Computed values

Task: estimate the HSE result for a neutral Zn vacancy in MgZnO2 (P-4m2) (32-atom cell).
Answer: calculated largest energy gap near the Fermi level 2.704 eV, calculated ε(lowest unoccupied) − ε(highest occupied) 0.000 eV, net μ_spin per cell 2 Bohr magnetons and maximum site-projected spin moment 0.379 Bohr magnetons
In the lab, Mg0.5Zn0.5O (alloy) shows a band gap of 4.5 eV (film).

Task: estimate the GGA-PBE result for the (11-20) surface of TaWCO (P3m1) (6.1 Å film).
Answer: E_surf 0.74 J m⁻²